At the hybrid DFT (HSE06) level, In2AlGaSe4 (P1) shows a computed band gap of 0.67 eV. According to hybrid DFT (HSE06), Ba2Ca2Zn2AsPBi2 (Cm) (6 GPa) has a computed band gap of 0.61 eV. According to HISS, Mg3MnO4 (Cmmm) (in the unit cell of Mg3CuO4) has a computed band gap of 4.83 eV. According to DFT (r2SCAN), W3Ti2Si2C7 (R3m) (uniaxial [0001] strain of +2%) has a computed band gap of 0.00 eV. At the DFT (PBEsol) level, Ti4CrMoPt2 (P4/mmm) shows a computed band gap of 0.00 eV. According to HSEsol, Al5SiS4 (I4/m) has a computed band gap of 0.00 eV. According to HSEsol, BaTa7O9 (P4/mmm) has a computed band gap of 0.00 eV. At the HSEsol level, PdAgSb4 (P4/mmm) shows a computed band gap of 0.00 eV. According to DFT (LDA), CdSe (I-43m) has a computed band gap of 0.91 eV. Experiment gives CdSe (phase not stated) a band gap of 1.74 eV (bulk, direct). According to HSEsol, Mn16PbGe (C2/m) has a computed band gap of 0.00 eV. At the B1WC level, Al5GaPAs2Sb3 (Cm) shows a computed band gap of 1.41 eV. According to TASK, K2CdGeSe3S (Cmm2) has a computed band gap of 2.93 eV.